First-principles data

Compound	Symmetry	Case	observed	Functional	Remark	Result
tungsten arsenide (WAs2)	C2/m	+2.4% (001) biaxial strain, out-of-plane dimension fixed	-	DFT-LDA	-	electronic DOS in a window of about ±0.2 eV centered on the Fermi energy 0.459 states/eV per atom
bcc Nb	-	[001] axis strained by -3%, remaining dimensions unchanged	-	PBEsol+SOC	-	electronic DOS in a window of about ±0.2 eV centered on the Fermi energy 1.497 states/eV per atom; avg. Fermi velocity v_F 5.612 10⁵ m/s; energy relative to the unstrained structure 13.85 meV/atom; applied uniaxial stress (σ > 0 for tension) -8.456 GPa
magnesium lanthanum tantalum oxide (MgLa2TaO6)	R-3	(11-20) plane strained biaxially by -2%	-	DFT (PBEsol)	-	electronic DOS in a window of about ±0.2 eV centered on the Fermi energy 0.388 states/eV per atom; energy relative to the unstrained structure 9.139 meV/atom; avg. in-plane stress (+ = tension) -6.019 GPa
SbAl2NAs2	Imm2	cell parameters taken from SbGa2NAs2	-	r2SCAN meta-GGA	-	electronic DOS in a window of about ±0.2 eV centered on the Fermi energy 0.294 states/eV per atom
Ni3AuCu2Bi2 intermetallic	Amm2	cell parameters taken from Ni3AuCu2Sn2	-	DFT (PBEsol)	-	electronic DOS in a window of about ±0.2 eV centered on the Fermi energy 0.506 states/eV per atom
NbW4V5 intermetallic	P4/mmm	-	-	r2SCAN meta-GGA	doubtful	electronic DOS in a window of about ±0.2 eV centered on the Fermi energy 0.986 states/eV per atom
Sr2Zn4Ga3Sn intermetallic	P-4m2	at 4 GPa	-	r2SCAN meta-GGA	-	electronic DOS in a window of about ±0.2 eV centered on the Fermi energy 0.312 states/eV per atom
Ba2SnIn intermetallic	Cm	uniaxially strained by -1.5% along [100]	-	r2SCAN meta-GGA	-	electronic DOS in a window of about ±0.2 eV centered on the Fermi energy 0.666 states/eV per atom; avg. Fermi velocity v_F 3.619 10⁵ m/s; energy relative to the unstrained structure 1.275 meV/atom; applied uniaxial stress (σ > 0 for tension) -0.527 GPa
Ba2IrAl	R3m	-	-	r2SCAN meta-GGA	-	electronic DOS in a window of about ±0.2 eV centered on the Fermi energy 0.993 states/eV per atom; avg. Fermi velocity v_F 2.447 10⁵ m/s; shear modulus (VRH average) 5.04 GPa; VRH Young's modulus 13.94 GPa; C11 47.59 GPa; C12 29.42 GPa
BaCaZn2	R3m	-	-	DFT (PBEsol)	-	electronic DOS in a window of about ±0.2 eV centered on the Fermi energy 0.873 states/eV per atom; avg. Fermi velocity v_F 3.097 10⁵ m/s; shear modulus (VRH average) 9.35 GPa; VRH Young's modulus 24.32 GPa; C11 45.60 GPa; C12 15.54 GPa
IrCo2CuGa4	R-3m	-	-	HSE06 hybrid DFT	doubtful: a missing or small moment may come from starting with too little spin, or none	electronic DOS in a window of about ±0.2 eV centered on the Fermi energy 0.377 states/eV per atom
Pb3Ge2Sn	I-4m2	-2.25% biaxial strain in the (001) plane, other dimensions held	-	r2SCAN meta-GGA	-	electronic DOS in a window of about ±0.2 eV centered on the Fermi energy 0.206 states/eV per atom; energy relative to the unstrained structure 10.92 meV/atom; avg. in-plane stress (+ = tension) -2.240 GPa
calcium copper arsenide (CaCu4As2)	R-3m	-	-	r2SCAN meta-GGA	-	electronic DOS in a window of about ±0.2 eV centered on the Fermi energy 0.183 states/eV per atom
Mn2Mo3Pt2Ni3 intermetallic	P4/mmm	cell parameters taken from Mn2Fe3Pt2Ni3	-	r2SCAN meta-GGA	doubtful	electronic DOS in a window of about ±0.2 eV centered on the Fermi energy 0.804 states/eV per atom; spin polarization near the Fermi level -17.23 %; shear modulus (VRH average) 100.9 GPa; VRH Young's modulus 271.4 GPa; C11 437.1 GPa; C12 149.7 GPa
Mn4FeIr3 intermetallic	I4/mmm	-	-	r2SCAN-L	-	electronic DOS in a window of about ±0.2 eV centered on the Fermi energy 0.650 states/eV per atom; spin polarization near the Fermi level 88.63 %; largest atomic spin magnetic moment 3.187 μ_B
ScNi4Cu intermetallic	F-43m	-	-	PBEsol+SOC	-	electronic DOS in a window of about ±0.2 eV centered on the Fermi energy 1.040 states/eV per atom
Co3Sn2AgIn2	R3m	-	-	HSE06 hybrid DFT	doubtful: the cell isn't fully relaxed	electronic DOS in a window of about ±0.2 eV centered on the Fermi energy 0.336 states/eV per atom; spin polarization near the Fermi level -10.54 %; largest atomic spin magnetic moment 2.012 μ_B
KGa6 intermetallic	Pm-3m	-	-	LAK	-	electronic DOS in a window of about ±0.2 eV centered on the Fermi energy 0.382 states/eV per atom
MnCo2Sn	Fm-3m	+3% uniaxial strain along [110]	unstrained MnCo2Sn (L2_1, Fm-3m): ordered moment 4 μB (for Mn)	HSE06 hybrid DFT	doubtful: the cells may be in different spin or electronic states, so their differences needn't come from the stated change	electronic DOS in a window of about ±0.2 eV centered on the Fermi energy 0.458 states/eV per atom; spin polarization near the Fermi level -40.63 %; largest atomic spin magnetic moment 3.815 μ_B
Rh5Cu2 intermetallic	Immm	cell parameters taken from Co5Cu2	-	r2SCAN meta-GGA	-	electronic DOS in a window of about ±0.2 eV centered on the Fermi energy 0.939 states/eV per atom
hexagonal WC	-	[1-100] axis strained by +2.4%, remaining dimensions unchanged	-	HSE06 hybrid DFT	-	electronic DOS in a window of about ±0.2 eV centered on the Fermi energy 0.096 states/eV per atom; energy relative to the unstrained structure 13.90 meV/atom; applied uniaxial stress (σ > 0 for tension) 17.77 GPa
WFeIr2 intermetallic	P4/mmm	cell parameters taken from NbFeIr2	-	r2SCAN+SOC	-	electronic DOS in a window of about ±0.2 eV centered on the Fermi energy 0.508 states/eV per atom; largest atomic spin magnetic moment 2.615 μ_B; maximum absolute local orbital moment 0.098 μ_B
magnesium lanthanum cobalt oxide (MgLa2CoO6)	R-3	uniaxially strained by +0.8% along [0001]	-	SOGGA11	-	electronic DOS in a window of about ±0.2 eV centered on the Fermi energy 0.595 states/eV per atom; spin polarization near the Fermi level -99.80 %; largest atomic spin magnetic moment 0.748 μ_B; energy relative to the unstrained structure 0.282 meV/atom; applied uniaxial stress (σ > 0 for tension) 1.579 GPa
AgSbTe2	Amm2	-	-	DFT (PBEsol)	-	electronic DOS in a window of about ±0.2 eV centered on the Fermi energy 0.437 states/eV per atom; avg. Fermi velocity v_F 6.676 10⁵ m/s